Calculated properties

a-InGaZnO4 (low density, 5.53 g/cc), Zn atom (neighbours O at 2.04, 2.12, 2.24 and 2.25 Å; H at 1.64 Å; nearest metal Ga at 2.92 Å; 1.64 Å from the defect) at interstitial H (charge -1; as H on metal; nearest metals Zn at 1.6 Å, Ga at 2.0 Å, Zn at 3.0 Å, Zn at 3.1 Å and In at 3.2 Å) by HSE06 ΔSCF on r2SCAN geometries (remark: not checked against measurements; a learned potential made the glass; usually not the lowest form at this charge; without the cell's charged background, about 0.2 eV higher per unit of positive charge) → Zn 2p chemical shift in binding energy, referenced to the average of all Zn sites in the defect-free film 0.05 eV